Simulation summary

According to DFT (r2SCAN), a neutral missing Mo atom (site 2 of 2) in MoN (space group No. 159) (supercell of 48 atoms, under nitrogen-rich conditions) has an energy of formation of -0.1 eV.